Simulation summary

We ran r²SCAN+U on Ba2CrF6 in Cmce and found that its n(Ba 5p) per atom summed over filled states is 5.9, its centroid of the occupied Ba 5p PDOS (E_VBM = 0) is -12.94 eV, its n(Cr 3d) per atom summed over filled states is 4.3, its centroid of the occupied Cr 3d PDOS (E_VBM = 0) is -1.83 eV, its n(F 2p) per atom summed over filled states is 5.7 and its centroid of the occupied F 2p PDOS (E_VBM = 0) is -5.69 eV.
When orthorhombic SrRhGa in Pnma, orthorhombic is calculated with r²SCAN, the n(Rh 4d) per atom summed over filled states is 8.6, the DOS-weighted average of E − EF over occupied Rh 4d states is -2.12 eV, the n(Ga 4s) per atom summed over filled states is 1.4, the DOS-weighted average of E − EF over occupied Ga 4s states is -6.46 eV, the n(Ga 4p) per atom summed over filled states is 2.3 and the DOS-weighted average of E − EF over occupied Ga 4p states is -2.45 eV.
When tetragonal CaPd2AsP in I4/mmm, tetragonal is calculated with r²SCAN, the n(Pd 4d) per atom summed over filled states is 9.3, the DOS-weighted average of E − EF over occupied Pd 4d states is -3.41 eV, the n(As 4s) per atom summed over filled states is 1.8, the DOS-weighted average of E − EF over occupied As 4s states is -10.97 eV, the n(As 4p) per atom summed over filled states is 3.6 and the DOS-weighted average of E − EF over occupied As 4p states is -3.89 eV.
We ran r²SCAN on NH4BePO4 in Pna21 and found that its n(N 2p) per atom summed over filled states is 4.2, its centroid of the occupied N 2p PDOS (E_VBM = 0) is -7.10 eV, its n(H 1s) per atom summed over filled states is 0.5, its centroid of the occupied H 1s PDOS (E_VBM = 0) is -7.19 eV, its n(P 3p) per atom summed over filled states is 1.1 and its centroid of the occupied P 3p PDOS (E_VBM = 0) is -5.15 eV.
We ran r²SCAN+rVV10 on monoclinic Na3BiPu2Te6 in C2/m, monoclinic and found that its n(Bi 6s) per atom summed over filled states is 2.0, its centroid of the occupied Bi 6s PDOS (E_VBM = 0) is -10.57 eV, its n(Bi 6p) per atom summed over filled states is 2.4, its n(Pu 6d) per atom summed over filled states is 2.1, its n(Pu 5f) per atom summed over filled states is 5.3 and its centroid of the occupied Pu 5f PDOS (E_VBM = 0) is -0.66 eV.
When tetragonal Y5InGa2 in I4/mcm, tetragonal is calculated with r²SCAN, the n(Y 4d) per atom summed over filled states is 1.9, the DOS-weighted average of E − EF over occupied Y 4d states is -1.54 eV, the n(In 5s) per atom summed over filled states is 1.2, the DOS-weighted average of E − EF over occupied In 5s states is -5.71 eV, the n(In 5p) per atom summed over filled states is 2.8 and the DOS-weighted average of E − EF over occupied In 5p states is -1.48 eV.
When triclinic Ca2MnSbO6 in P-1, triclinic is calculated with r²SCAN+U, the n(O 2p) per atom summed over filled states is 5.2 and the centroid of the occupied O 2p PDOS (E_VBM = 0) is -2.67 eV.
We ran r²SCAN on orthorhombic ZrNbAs in Pnma, orthorhombic and found that its n(Zr 4d) per atom summed over filled states is 3.1, its DOS-weighted average of E − EF over occupied Zr 4d states is -2.50 eV, its n(Nb 4d) per atom summed over filled states is 4.4, its DOS-weighted average of E − EF over occupied Nb 4d states is -2.49 eV, its n(As 4s) per atom summed over filled states is 1.4 and its DOS-weighted average of E − EF over occupied As 4s states is -12.40 eV.
We ran r²SCAN on hexagonal YPdPtAl in P-6m2, hexagonal and found that its n(Al 3p) per atom summed over filled states is 2.2 and its DOS-weighted average of E − EF over occupied Al 3p states is -3.32 eV.
When orthorhombic LaRhPd in Imma, orthorhombic is calculated with r²SCAN, the n(Pd 4d) per atom summed over filled states is 9.2 and the DOS-weighted average of E − EF over occupied Pd 4d states is -3.37 eV.
We ran r²SCAN+rVV10 on orthorhombic Y4InTe2 in Cmcm, orthorhombic and found that its n(Y 4d) per atom summed over filled states is 2.1, its DOS-weighted average of E − EF over occupied Y 4d states is -2.21 eV, its n(In 5s) per atom summed over filled states is 1.3, its DOS-weighted average of E − EF over occupied In 5s states is -5.55 eV, its n(In 5p) per atom summed over filled states is 2.7 and its DOS-weighted average of E − EF over occupied In 5p states is -1.48 eV.
When orthorhombic CoPTe in Pca2_1, orthorhombic is calculated with r²SCAN, the n(Co 3d) per atom summed over filled states is 7.9, the centroid of the occupied Co 3d PDOS (E_VBM = 0) is -1.66 eV, the n(P 3p) per atom summed over filled states is 3.5, the centroid of the occupied P 3p PDOS (E_VBM = 0) is -3.47 eV, the n(Te 5s) per atom summed over filled states is 1.8 and the centroid of the occupied Te 5s PDOS (E_VBM = 0) is -11.78 eV.
We ran r²SCAN on tetragonal Pd6PtAg in P4/mmm, tetragonal and found that its n(Pd 4d) per atom summed over filled states is 9.3, its DOS-weighted average of E − EF over occupied Pd 4d states is -2.48 eV, its n(Pt 5d) per atom summed over filled states is 8.9, its DOS-weighted average of E − EF over occupied Pt 5d states is -3.00 eV, its n(Ag 4d) per atom summed over filled states is 9.8 and its DOS-weighted average of E − EF over occupied Ag 4d states is -4.21 eV.
We ran r²SCAN+rVV10 on triclinic C4H14N2O7S2Zn in P-1, triclinic and found that its n(N 2p) per atom summed over filled states is 3.4, its centroid of the occupied N 2p PDOS (E_VBM = 0) is -7.66 eV, its n(H 1s) per atom summed over filled states is 0.5, its centroid of the occupied H 1s PDOS (E_VBM = 0) is -6.57 eV, its n(Zn 3d) per atom summed over filled states is 9.9 and its centroid of the occupied Zn 3d PDOS (E_VBM = 0) is -4.84 eV.
We ran r²SCAN on tetragonal La2Rh4InGe3 in P-4m2, tetragonal and found that its n(La 5d) per atom summed over filled states is 2.0, its DOS-weighted average of E − EF over occupied La 5d states is -2.63 eV, its n(La 4f) per atom summed over filled states is 0.2, its DOS-weighted average of E − EF over occupied La 4f states is -1.84 eV, its n(Rh 4d) per atom summed over filled states is 8.4 and its DOS-weighted average of E − EF over occupied Rh 4d states is -2.66 eV.
When monoclinic Zr2Rh2BiSb in Pm, monoclinic is calculated with r²SCAN, the n(Bi 6p) per atom summed over filled states is 3.6, the centroid of the occupied Bi 6p PDOS (E_VBM = 0) is -3.15 eV, the n(Sb 5s) per atom summed over filled states is 1.5, the centroid of the occupied Sb 5s PDOS (E_VBM = 0) is -9.97 eV, the n(Sb 5p) per atom summed over filled states is 3.6 and the centroid of the occupied Sb 5p PDOS (E_VBM = 0) is -3.31 eV.
When tetragonal HfTiNbRh in P4mm, tetragonal is calculated with r²SCAN, the n(Hf 5d) per atom summed over filled states is 3.0, the DOS-weighted average of E − EF over occupied Hf 5d states is -2.22 eV, the n(Ti 3d) per atom summed over filled states is 2.8, the DOS-weighted average of E − EF over occupied Ti 3d states is -1.71 eV, the n(Nb 4d) per atom summed over filled states is 4.4 and the DOS-weighted average of E − EF over occupied Nb 4d states is -1.61 eV.
When BaRuSb2 in Cmcm is calculated with r²SCAN+rVV10, the n(Sb 5p) per atom summed over filled states is 3.7 and the DOS-weighted average of E − EF over occupied Sb 5p states is -2.91 eV.
When tetragonal Mn2Au in I4/mmm, tetragonal is calculated with r²SCAN, the n(Mn 3d) per atom summed over filled states is 5.5, the DOS-weighted average of E − EF over occupied Mn 3d states is -3.28 eV, the n(Au 5d) per atom summed over filled states is 9.6 and the DOS-weighted average of E − EF over occupied Au 5d states is -5.22 eV.
When Y3Cu2In in P4/mmm is calculated with r²SCAN, the n(In 5p) per atom summed over filled states is 2.3 and the DOS-weighted average of E − EF over occupied In 5p states is -2.13 eV.
When monoclinic Cu3Sb(PO4)4 in Pm, monoclinic is calculated with r²SCAN, the n(P 3p) per atom summed over filled states is 1.1, the centroid of the occupied P 3p PDOS (E_VBM = 0) is -6.21 eV, the n(O 2p) per atom summed over filled states is 5.0 and the centroid of the occupied O 2p PDOS (E_VBM = 0) is -4.16 eV.
We ran r²SCAN on orthorhombic La2FePdSi4 in Amm2, orthorhombic and found that its n(La 5d) per atom summed over filled states is 2.3, its DOS-weighted average of E − EF over occupied La 5d states is -2.53 eV, its n(La 4f) per atom summed over filled states is 0.2, its DOS-weighted average of E − EF over occupied La 4f states is -1.93 eV, its n(Fe 3d) per atom summed over filled states is 6.8 and its DOS-weighted average of E − EF over occupied Fe 3d states is -2.20 eV.
We ran r²SCAN+rVV10 on tetragonal Ac2HgO2 in I4/mmm, tetragonal and found that its n(O 2p) per atom summed over filled states is 4.6 and its DOS-weighted average of E − EF over occupied O 2p states is -4.71 eV.
We ran r²SCAN on La2SiO5 in P21/c and found that its n(O 2p) per atom summed over filled states is 4.9 and its centroid of the occupied O 2p PDOS (E_VBM = 0) is -1.91 eV.
When Ba2Sr8In in C2/m is calculated with r²SCAN, the n(Ba 5p) per atom summed over filled states is 6.0, the DOS-weighted average of E − EF over occupied Ba 5p states is -14.66 eV, the n(In 5s) per atom summed over filled states is 1.7, the DOS-weighted average of E − EF over occupied In 5s states is -5.07 eV, the n(In 5p) per atom summed over filled states is 3.7 and the DOS-weighted average of E − EF over occupied In 5p states is -1.00 eV.
We ran r²SCAN+rVV10 on K2AgAs in Cmcm and found that its n(As 4p) per atom summed over filled states is 4.6 and its centroid of the occupied As 4p PDOS (E_VBM = 0) is -1.02 eV.
We ran r²SCAN on rhombohedral Nb2Cr3Mn in R-3m, rhombohedral and found that its n(Nb 4d) per atom summed over filled states is 4.2, its DOS-weighted average of E − EF over occupied Nb 4d states is -2.21 eV, its n(Cr 3d) per atom summed over filled states is 5.2, its DOS-weighted average of E − EF over occupied Cr 3d states is -2.00 eV, its n(Mn 3d) per atom summed over filled states is 5.7 and its DOS-weighted average of E − EF over occupied Mn 3d states is -2.41 eV.
We ran r²SCAN on monoclinic Ca2Ag2In in C2/c, monoclinic and found that its n(Ag 4d) per atom summed over filled states is 9.9, its DOS-weighted average of E − EF over occupied Ag 4d states is -5.06 eV, its n(In 5s) per atom summed over filled states is 1.6, its DOS-weighted average of E − EF over occupied In 5s states is -5.47 eV, its n(In 5p) per atom summed over filled states is 3.4 and its DOS-weighted average of E − EF over occupied In 5p states is -1.65 eV.
When Sc8Ag2In in C2/m is calculated with r²SCAN, the n(In 5p) per atom summed over filled states is 3.0 and the DOS-weighted average of E − EF over occupied In 5p states is -1.83 eV.
We ran r²SCAN on monoclinic Pd5Au5Al2 in C2/m, monoclinic and found that its n(Pd 4d) per atom summed over filled states is 9.4, its DOS-weighted average of E − EF over occupied Pd 4d states is -2.75 eV, its n(Au 5d) per atom summed over filled states is 9.7, its DOS-weighted average of E − EF over occupied Au 5d states is -4.58 eV, its n(Al 3p) per atom summed over filled states is 2.2 and its DOS-weighted average of E − EF over occupied Al 3p states is -4.55 eV.
We ran r²SCAN+U on orthorhombic BaCe2O4 in Pnma, orthorhombic and found that its n(O 2p) per atom summed over filled states is 4.9 and its centroid of the occupied O 2p PDOS (E_VBM = 0) is -4.15 eV.
When triclinic NaAsTeO5 in P-1, triclinic is calculated with r²SCAN, the n(As 4s) per atom summed over filled states is 0.5, the centroid of the occupied As 4s PDOS (E_VBM = 0) is -8.59 eV, the n(As 4p) per atom summed over filled states is 1.2, the centroid of the occupied As 4p PDOS (E_VBM = 0) is -4.85 eV, the n(Te 5s) per atom summed over filled states is 1.5 and the centroid of the occupied Te 5s PDOS (E_VBM = 0) is -8.36 eV.